Simulation summary

Calculations on a pair made of substitutional Cd on the Ga site and substitutional F on the N site in wurtzite gallium(III) nitride [P6<sub>3</sub>mc, No. 186] (Cs-symmetric defect, net charge +1) with HSE06 at r2SCAN's lattice yield an average distance between the defect F atom and 3 neighboring Ga atoms of 2.141 Å.